Simulation summary

[r2SCAN] dysprosium lead carbide (Dy3PbC) (Pm-3m, no. 221): interband ε2 (3 eV) = 11, interband ε2 (5 eV) = 7.1
[r2SCAN] Mg-Ni-Rh compound Mg8Ni2Rh (C2/m, no. 12): electrons per atom (filled shells, Ni 3d) = 9.2, band centre from the Fermi level (filled shells, Ni 3d) = -1.54 eV, electrons per atom (filled shells, Rh 4d) = 9.0, band centre from the Fermi level (filled shells, Rh 4d) = -2.02 eV
[r²SCAN+rVV10] Sr2Pd4AgBi3 (P-4m2): states at Fermi level with spin-orbit coupling = 0.43 per eV per atom
[r2SCAN] As2Ca3F (C2/c, no. 15): electrons per atom (filled shells, As 4s) = 1.8, band centre from the valence band top (filled shells, As 4s) = -9.52 eV, electrons per atom (filled shells, As 4p) = 4.7, band centre from the valence band top (filled shells, As 4p) = -1.41 eV, electrons per atom (filled shells, F 2p) = 5.8, band centre from the valence band top (filled shells, F 2p) = -6.64 eV
[r2SCAN] scandium protactinium titanium oxide (ScPaTi2O8) (I-4, no. 82): hole mass (in the ab plane) = 1.8 m_e, hole mass (along c) = 1.2 m_e
[r2SCAN] Hf3Co8Ga (R3m): volume = 13.2 Å³ per atom
[HSE06] lanthanum nickel platinum oxide (La2NiPtO6) (P21/c, no. 14): sizes of the largest moments within atomic spheres (Ni) = 1.69 μB
[r2SCAN] Ta-Ni-Ir compound Ta2NiIr (I4/mmm, no. 139): interband ε2 (3 eV) = 16, interband ε2 (5 eV) = 11
[r2SCAN] Sc-Rh-Sn compound Sc6Rh2Sn (Immm, no. 71): interband ε2 (0.5 eV) = 50, interband ε2 (0.75 eV) = 45, interband ε2 (1 eV) = 38, interband ε2 (1.25 eV) = 31, interband ε2 (1.5 eV) = 25, interband ε2 (2 eV) = 18
[r2SCAN] Y-Mg-Zn compound Y2Mg3Zn2 (C2/m, no. 12): elastic constant (C46) = 2.7 GPa
[r²SCAN+rVV10] thallium tin bromide (TlSn2Br6) (C2/m, no. 12): nearest neighbours (Sn–Br) = 2.62 Å, nearest neighbours (Tl–Br) = 3.28 Å
[r²SCAN + spin-orbit coupling] yttrium copper scandium telluride (YCu2ScTe4) (P2/m, no. 10): valence split off energy = 0.69 eV, valence spin splitting = 0.00 meV, valence spin splitting coefficient α = 0.00 eV Å, conduction spin splitting = 0.00 meV, conduction spin splitting coefficient α = 0.00 eV Å